Simulation summary

At the rMS-RPBEl level, Th2SiGeSe2 (Immm) shows a calculated bandgap of 0.0 eV.
At the r2SCAN meta-GGA level, ordered Sn0.375Si0.125Ge0.5 (Cm) (P = 0.5 GPa) shows a calculated bandgap of 0.0 eV.